DFT results

According to DFT-PBEsol, a sheet of FeCl2 in R-3m (3 layers) has an electron work function of 5.14 eV. At the HSE06@PBE level, 2H-gallium(II) sulfide shows a calculated E_g (direct) of 2.557 eV. Experimentally, it has a smallest direct gap of 3.05 eV (hexagonal). At the PW91 level, TaTi3Si4 in Pmmm shows a density of states N(E) averaged over approximately E_F ± 0.4 eV of 0.607 states/eV per atom. At the RPBE level, the (100) facet of IrRh5 intermetallic in C2/m (6.6 Å film) shows a density of states N(E) averaged over approximately E_F ± 0.2 eV of 1.756 states/eV per atom.